| formula | symmetry | system | theory | remark | electron affinity [eV] |
|---|---|---|---|---|---|
| TlYTe2 | R-3m | (0001) surface, ending in half a plane of Tl over Te, from the bulk band edges | r²SCAN+rVV10 | - | 2.59 |
| SmBr3 | Cmcm | (010) surface, ending in Br over 2 Br, from the bulk band edges | r²SCAN+rVV10 | 4f levels left out | 4.04 |
| Bi2AgF12(001) surface | P-1 | outermost layer F, subsurface F and BiF, from the bulk band edges | r²SCAN+rVV10 | - | 8.78 |
| Sr6YRh(BO3)6 | R-3 | (31-42) surface, ending in Sr (out of Sr2BO) over O, half a plane of O, half a plane of O, SrBO (out of Sr2BO) and SrB2O3, from the bulk band edges | DFT-r2SCAN | - | 2.04 |